Simulation summary

At the transition-state theory on ωB97M-V//r²SCAN+rVV10 level, the reaction O-H* + HfCp(NMe2)3 → O-Hf(C5H5)(NMe2)2* + HNMe2 (HfCp(NMe2)3 = (cyclopentadienyl)tris(dimethylamido)hafnium) at a full inhibitor layer of butylphosphonic acid (bound by BuPO3H2 + OH* → PC4H10O3* + H2O; 3.4 per nm²) on amorphous SiO2 film surface with an areal OH density of 4.1/nm² (at a gas pressure of 10 Pa, in a 1.45 nm² simulation cell) (remark: not checked against measurements; from a constrained structure, not a true saddle; one patch of a glass that a learned potential made; the slab has a lower form; the true top may be higher; with estimated vibrations) shows a log10[k(250 °C)/s⁻¹] for the adsorbed precursor state reacting of -8.5. At the RPBE on rescaled r²SCAN geometries level, the H-O interstitial pair in Cu (Fm-3m) (3.60 Å pair in a 108-site cell, first shells of 6 Cu for H and 6 Cu for O, 1 host atom common to both) (remark: not checked against measurements) shows a binding energy E_b (positive values indicate an attractive interaction) of -0.044 eV. At the transition-state theory on rev-vdW-DF2//r²SCAN+rVV10 level, the reaction Mo(CO)6 → Mo(CO)5* + CO* at a full inhibitor layer of trimethoxy(phenyl)silane (bound by SiPh(OMe)3 → SiC9H13O3* + ½ H2; 1.3 per nm²) on clean Mo(110) (at a gas pressure of 10 Pa, in a 1.54 nm² simulation cell) (remark: not checked against measurements; from a constrained structure, not a true saddle; with estimated vibrations) shows a log10(k_−1/s⁻¹) for the reverse step at 250 °C of 8.8 and a log10 of the reactive sticking coefficient at 250 °C of 0.0. At the B2GP-PLYP-D3(BJ)//ωB97X-D3(BJ) level, the gas-phase dissociative ionization e⁻ + GeCl3(SMe) → GeCl3 + SMe⁺ + 2 e⁻ (remark: not checked against measurements) shows an E_th (thermochemical, 0 K) of 12.21 eV. At the PBEsol ΔSCF on r²SCAN geometries level, a Ta atom (bonded to 5 N at 2.17 to 2.27 Å and 1 Ta at 2.85 Å; 2.1 Å from the defect's centre; 4.5 Å into the electrode from the electrode's outer plane) at an N vacancy (4.4 Å into the electrode from the electrode's outer plane) in a stack of a-HfO2 between two TaN(001) contacts (4.8 extra O/nm²) (remark: atoms' shifts narrowly missed their lab check; one small model of the interface; the stack has a lower, rebuilt form) shows a Ta 4f core-level shift relative to the free TaF5 molecule (solid BE from E_F, molecular BE from E_vac) of -11.72 eV, a Ta 4f CLS vs. the average BE in the defect-free electrode interior of -0.33 eV, a Ta 4f initial-state shift with respect to the average binding energy in the electrode interior of the defect-free stack of -0.46 eV and a Ta 4f BE shift due to core-hole screening, relative to the mean line inside the electrode with the defect absent of 0.13 eV. At the r2SCAN level, an O atom (bonded to 1 In, 1 Ga and 1 Zn; 2.04 Å from the defect) at interstitial H (charge +1; as a hydroxyl; nearest metals In at 2.6 Å, In at 2.7 Å, In at 2.8 Å, Ga at 2.8 Å and In at 2.9 Å) in amorphous In-Ga-Zn oxide (In:Ga:Zn = 3:1:2) (remark: not checked against measurements; a learned potential made the glass; without the cell's charged background, about 0.2 eV higher per unit of positive charge; with the core hole its sign may differ) shows an O 1s binding energy shift in the initial-state approximation, relative to the O mean in the pristine film of -0.13 eV and an initial-state contribution to the O 1s binding energy shift, referenced to the same atom with no defect present of -0.05 eV. According to PBEsol, O randomly substituted for C in TiC (Fm-3m) (C-site fraction 6%, overall site fraction 2.9/100) has a DOS at E_F of 0.18 states/(eV atom). At the ωB97X-D3(BJ) level, gaseous Y(SMe)3 (name: tris(methanethiolato)yttrium) shows a zero-point vibrational energy of 3.188 eV. At the PBE0-D3(BJ) level, gaseous BMe2(CH2SiMe3) shows a total dipole moment of 0.40 D, an energy of the highest occupied molecular orbital of -7.90 eV, a calculated E_LUMO − E_HOMO of 7.60 eV, a zero-point vibrational energy of 565.3 kJ/mol, a standard-state entropy at 298 K of 478 J/(mol K) and a wavenumber of the strongest IR-active mode in the harmonic approximation of 1204 cm-1. At the HSE06 level, Sb on Sn's site in free-standing monolayer SnO (remark: such sites, shapes and spins missed their lab check) shows a M_tot (spin only, q = -1) of 0.0 μB, a shortest Sb–O interatomic distance at charge -1 of 2.04 Å, a net atomic charge of Sb from Bader analysis, charge state -1 of 0.95 e, a M_tot (spin only, q = -2) of 1 μB, a shortest Sb–O interatomic distance at charge -2 of 2.03 Å and a net atomic charge of Sb from Bader analysis, charge state -2 of 0.30 e. At the transition-state theory on optB88-vdW//r²SCAN+rVV10 level, tetrakis(dimethylamido)zirconium adsorbed on a full inhibitor layer of acetic acid (bound by AcOH → C2H3O2* + ½ H2; 5.6 per nm²), less one molecule per cell, on clean TiN(100) (at a gas pressure of 10 Pa, in a 1.78 nm² simulation cell) (remark: not checked against measurements; its electronic state is in doubt; with estimated vibrations) shows a log10 of the equilibrium fractional coverage by the intact molecule at 250 °C, ignoring reactions of -2.2. According to ωB97X-D3(BJ), the transition state of the gas-phase ligand exchange Pt(MeCp)(CH3)3 + BCl3 → Pt(MeCp)(CH3)2Cl + BCl2CH3 (along the singlet reaction coordinate) has a d(Pt–C) of the breaking bond of 3.04 Å, a Mayer bond order of the breaking Pt–C bond of 0.13, a d(B–Cl) of the breaking bond of 1.92 Å, a Mayer bond order of the breaking B–Cl bond of 0.88, a length of the developing platinum–chlorine bond of 3.03 Å and a Mayer bond order (MBO) of the Pt–Cl bond being formed of 0.27.